Fe₄Pd₃Pt₂ (Imm2) | DFT-PBEsol | mean atomic volume: 13 Å3/atom
ordered CsRu₂As₀.₅P₁.₅ (Amm2) | SevenNet-0 (machine-learned potential) | mean atomic volume: 24 Å3/atom
HfNTiZn (Cmcm) | DFT-HSE06 | mean atomic volume: 14 Å3/atom
ordered Al₀.₂₅Ga₀.₇₅P₀.₅As₀.₅ (P1̄) | PET-OMAD-S (machine-learned potential) | mean atomic volume: 22 Å3/atom